MnCu₃Zn₄ (P4/mmm, No. 123), (100) in-plane biaxial strain of +1.5% by WC => magnetic moment 0.33 μB per atom
HfCo₄Ge₆ (I4̄2m, No. 121), uniaxial strain ∥ [110]: +1%, transverse dimensions constant by DFT-PBEsol => calculated band gap 0.00 eV
BaSrCr4O8 (P-31m) by rigid-ion Morse (force field) (remark: doubtful: it relaxed to a cell whose proportions differ from the given one's by over 8%) => elastic constant C44 36.14 GPa, Poisson's ratio (Hill average) 0.370, longitudinal speed of sound in a polycrystal 5.243 km/s, transverse speed of sound in a polycrystal 2.378 km/s, elastic Debye temperature 325.2 K
Sc₄PdPt₃ (R3̄m, No. 166) by MACE-MPA-0 (machine-learned potential) => shear modulus (Hill average) 39.35 GPa, Young's modulus (Hill average) 106.9 GPa, elastic constant C11 187.8 GPa, elastic constant C12 99.74 GPa, elastic constant C13 89.79 GPa, elastic constant C33 196.1 GPa